GGA-PBEsol gives the band of the Si-H stretch of SiH bonded to three Si (one mode per cell) at the reacting site after the step GeH4(g) → GeH3* + H* (at an adatom and the nearest rest atom (bare Si and bare Si)) on clean Si(111)-2×2 with adatoms (1.5 nm² cell) (remark: not checked against measurements; the product may have lower forms) an infrared intensity per cell for polarization perpendicular to the surface of 4.8 km/mol.
rev-vdW-DF2 predicts that the band of the bend of OH bonded to Si (mixed with the Si-O stretch of OH bonded to Si; one mode per cell) at the reacting site after the step O-H* + SiHCl3 → O-SiHCl2* + HCl on OH-terminated amorphous SiO$_2$ (4.1 OH nm⁻²) (1.5 nm² cell) (remark: not checked against measurements; one small patch, and a learned potential made the glass; the product may have lower forms) has an infrared intensity per cell for polarization perpendicular to the surface of 71 km/mol.
GGA-PBEsol gives the band of the symmetric N-H stretch of weakly hydrogen-bonded NH2 bonded to Si (one mode per cell) at the reacting site before the step N-H* + SiH2I2 → N-SiH2I* + HI on β-Si$_3$N$_4$(0001) surface terminated with 6.0 NH$_2$ and 6.0 NH per nm² (1.5 nm² cell) (remark: not checked against measurements) an infrared intensity per cell for polarization perpendicular to the surface of 2.6 km/mol.
GGA-PBEsol gives the band of the O-H stretch of hydrogen-bonded OH bonded to two Al (mixed with the O-H stretch of weakly hydrogen-bonded OH bonded to two Al; the highest in wavenumber of 3 such; one mode per cell) at the reacting site after the step O-H* + SiMe3Cl → O-SiMe3* + HCl on hydroxylated α-Al2O3(0001), with 15.3 bridging OH per nm² (1.4 nm² cell) (remark: not checked against measurements; the product may have lower forms; rough, from few k-points) an IR band intensity per simulation cell (sum over both field directions parallel to the surface) of 110 km/mol.
GGA-PBEsol gives the band of the bend of OH bonded to two Hf (the 2nd highest in wavenumber of 4 such; one mode per cell) at the reacting site after the step O-H* + WF6 → O-WF5* + HF on HfO$_2$($\bar{1}$11) (monoclinic, hydroxylated, terminal OH 2.3/nm², bridging OH 2.3/nm²) (1.3 nm² cell) (remark: not checked against measurements; the product may have lower forms) an infrared intensity per cell for polarization perpendicular to the surface of 1.1 km/mol.